{"compound": "Al3Sc", "space_group": "Pm-3m", "system": "interstitial C, under 1 bar each of CH4 and H2, if no compound forms", "method": "r2SCAN+rVV10 on rescaled r2SCAN geometries", "remark": "not checked against measurements", "log10 of the solubility in C atoms per host atom (100 °C)": -19.1, "log10 of the solubility in C atoms per host atom (400 °C)": -8.3, "log10 of the solubility in C atoms per host atom (800 °C)": -3.1}